{"formula": "tetragonal BaCuTeF", "sg": "P4/nmm, No. 129", "xc": "PBE+D3", "energy of formation [eV per atom]": -1.94}
{"formula": "C15 ScAl2", "sg": "Fd-3m", "xc": "LAK", "energy of formation [eV per atom]": -0.53, "experiment": "formation enthalpy -141.6 kJ/mol (reaction calorimetry)"}
{"formula": "hambergite (Be2(BO3)(OH))", "xc": "LDA", "energy of formation [eV per atom]": -2.66}
{"formula": "CuN3", "sg": "I41/a", "xc": "HSEsol", "energy of formation [eV per atom]": 0.57, "experiment": "formation enthalpy 66.7 kcal/mol (298 K)"}